[WC] intermetallic Cu3RhCo2Al6 (Cmmm, #65) (remark: doubtful: it includes the strain energy of another functional's geometry): formation energy from the elements = -0.5 eV/atom
[PBE+D3(BJ)] MoReS3Te (P3m1), Bi substituting for Te, 1 in 4: D(E) averaged from about 0.4 eV below to about 0.4 eV above E_F = 0.295 states/eV per atom
[LDA] Cr2SbTe (P-6m2), (11-20) surface, 6.0 Å film: work function Φ = 4.6 eV
[LDA] BaCO3 (R3m, #160), (11-20) slab, 10.8 Å film: ionization potential (IP) = 5.4 eV
[PBE] intermetallic Cu2InAl3 (Fmm2, #42): volume per atom = 16 Å³ per atom
[HSE06] HgZnSe2 (mercury zinc selenide) (P3m1, #156), (11-20) slab, 6.2 Å film: calculated minimum direct band gap = 2.356 eV
[HSE06+D3(BJ)] InAlO3 (indium aluminum oxide) (P6_3/mmc, #194): calculated largest spacing between adjacent energy levels near the Fermi level = 3.788 eV, calculated HOMO-LUMO energy gap ΔE_HL = 3.788 eV
[PBE] MoWSi4 (molybdenum tungsten silicide) (Cmmm, #65): incompressibility = 212 GPa